Calculated properties

With r2SCAN+rVV10, we obtain for MgCdSe₂ (magnesium cadmium selenide) (I-42d) a V/N of 27.1 Å^3/atom.
Calculations on Ba2 Bi2 O1 Se4 (P2₁2₁2₁) with DFT (r2SCAN) yield a V/N of 30.3 Å^3/atom.